Calculated properties

[r2SCAN] Fe2Zr3Si3 [Cmcm, orthorhombic]: shear modulus μ = 94.2 GPa, Young's modulus = 233 GPa, Poisson's ratio σ = 0.24, ρ_calc = 6.10 g/cm³, modulus of hydrostatic compression = 146 GPa, universal anisotropy index A^U = 0.51
[r2SCAN+U] iron(II) selenate [Cmcm, orthorhombic]: valence-band separation Ev1 − Ev2 within the VBM spin channel = 1.23 eV
[r2SCAN] GaMnCrW [F-43m, cubic]: average Bader charge of W = -0.19 e, average Bader charge of Cr = 0.37 e, average Bader charge of Mn = -0.06 e, average Bader charge of Ga = -0.12 e
[r2SCAN+U+rVV10 shifted to the HSE06 gap] CrPdBr6 [C2/m, monoclinic]: refractive index at 589 nm for light polarized at 57° to a = 1.87, 589 nm refractive index for polarization 31° off the c-axis = 2.06, n (E ∥ b, λ = 589 nm) = 2.46
[r2SCAN] Cu2CaSr2 [P4/mbm, tetragonal]: C_abs/V of a small sphere in water (400–700 nm) = 39 μm²/μm³, C_abs/V of a small sphere in water (700–1350 nm) = 5.4 μm²/μm³
[r2SCAN+rVV10] C9H10ClNO2 [P-1, triclinic]: energy above the hull (EAH) = 170 meV atom⁻¹, E_coh = 4.87 eV per atom, ρ_calc = 1.52 g/cm³
[r2SCAN] CsSmO2 [P63/mmc]: ab-plane effective electron mass = 0.44 m0, c-axis electron effective mass = 0.69 m0
[r2SCAN+U] Al3CoO6 [R3, rhombohedral]: shear modulus μ = 165 GPa, Young's modulus = 408 GPa, Poisson's ratio σ = 0.24, ρ_calc = 4.60 g/cm³, modulus of hydrostatic compression = 259 GPa, universal anisotropy index A^U = 0.06
[r2SCAN] ZrAlSr2S5 [Cmc21, orthorhombic]: μ_Zr = 0.18 μB
[r2SCAN with spin–orbit coupling] CuAg2Br3 [P3m1, trigonal]: spin-splitting energy ΔE (VB) = 2 meV, spin-splitting energy ΔE (CB) = 0.00 meV
[r2SCAN] U2Ba3P2O5 [I4/mmm, tetragonal]: enthalpy of formation = -2.7 eV per atom
[r2SCAN+U shifted to the HSE06 gap] CaVP2O7 [P-1]: photon energy hν at the 1 per micron onset of direct absorption = 4.70 eV, calculated excess of the optical onset over the energy gap = 0.47 eV, photon energy hν at the 10 per micron onset of direct absorption = 8.16 eV, direct optical absorption coefficient α at λ = 589 nm = 0.00 per μm, ideal solar conversion efficiency of a 0.5 micron thick PV cell without phonon-assisted absorption = 0.0 %
[r2SCAN] SnGa2Y2 [Cmmm, orthorhombic]: unscreened Drude ħω_p = 3.49 eV, minimum unscreened plasma energy over polarizations = 3.10 eV, lowest-energy plasmon = 14.02 eV, −ε1/ε2 at 633 nm = 0.07, absorptance averaged over the solar spectrum in the opaque limit = 44 %, fraction of daylight transmitted by a 10-nm-thick film = 28 %
[r2SCAN] InCuLiF6 [P42nm, tetragonal]: atomic volume = 12 A^3/atom
[r2SCAN] Zr5Sn3Ge [P63/mcm]: average Bader charge of Zr = 1.19 e, average Bader charge of Sn = -1.53 e, average Bader charge of Ge = -1.37 e
[r2SCAN] monoclinic Cr3Se4: C46 = 0.0 GPa